DFT results

Within DFT-r2SCAN, Ge2 Hf3 in P4/mbm ((110) plane strained biaxially by -3%, remaining dimensions unchanged) is found to have an average nearest-neighbor distance ⟨dNN⟩ of 2.641 Å, a min. Ge–1NN distance of 2.528 Å and a first-shell Ge bond distance (max.) of 2.792 Å.
Within DFT-PBEsol, C5 Ta3 W2 in R-3m (+5.4% shear, axes [1-100] and [11-20]) is found to have an average nearest-neighbor distance ⟨dNN⟩ of 2.160 Å, a min. C–1NN distance of 2.135 Å and a first-shell C bond distance (max.) of 2.256 Å.
HfSiO4 in I41md (on the lattice of HfTiO4) was studied in DFT-PBEsol, where its average nearest-neighbor distance ⟨dNN⟩ equals 1.858 Å and its avg. NN distance at the Si site (6 neighbors) equals 1.917 Å.
Within DFT-PBEsol, Al3 Co1 Ni1 Rh1 in P3m1 (constrained to the IrRhNiAl3 lattice) is found to have an average nearest-neighbor distance ⟨dNN⟩ of 2.526 Å and an avg. NN distance at the Co site (14 neighbors) of 2.723 Å.
B2 N3 Sc1 in C2/m (constrained to the AlB2N3 lattice) was studied in rVV10, where its average nearest-neighbor distance ⟨dNN⟩ equals 1.527 Å and its avg. NN distance at the Sc site (3 neighbors) equals 2.001 Å.
A sheet of calcium chloride (CaCl2) (+1.5% in-plane uniaxial strain perpendicular to the shortest lattice vector) was studied in DFT-PBEsol, where its average nearest-neighbor distance ⟨dNN⟩ equals 2.725 Å, its geometric thickness (center to center of the outermost atoms) equals 2.758 Å, its min. Cl–1NN distance equals 2.725 Å, its first-shell Cl bond distance (max.) equals 2.740 Å and its in-plane strain perpendicular to the loading direction equals -0.311 %.
Within DFT-PBEsol, Au2 Cl1 I1 in P3m1 (remark: doubtful) is found to have an average nearest-neighbor distance ⟨dNN⟩ of 2.537 Å and a cell length a of 4.275 Å.
A sheet of GeSSe (+1.6% biaxial strain in its plane) was studied in DFT-PBEsol, where its average nearest-neighbor distance ⟨dNN⟩ equals 2.480 Å, its geometric thickness (center to center of the outermost atoms) equals 2.867 Å, its min. S–1NN distance equals 2.452 Å and its first-shell S bond distance (max.) equals 2.452 Å.